{"formula": "Ni2In-type calcium difluoride", "xc": "r2SCAN", "heat of formation [eV atom⁻¹]": -4.05, "expt.": "CaF2 (α, Fm-3m): formation enthalpy -1220.2 kJ/mol (298 K)"}
{"formula": "Co2Pd3ZnAl3", "sg": "I4mm", "xc": "r2SCAN", "remark": "the magnetic order is undecided", "magnetization M [μB/atom]": 0.38}
{"formula": "Na6Cd2O2(O2)3", "sg": "P-6m2", "case": "(11-28) surface", "xc": "r2SCAN+rVV10", "surface formation energy [J m⁻²]": 0.95}
{"formula": "WTcO4", "sg": "I41md", "xc": "r2SCAN", "density [g/cm³]": 8.69, "formation energy with respect to competing phases [meV/atom]": 43, "E_coh [eV atom⁻¹]": 6.17, "electronic DOS g(E_F) [per eV per atom]": 0.11}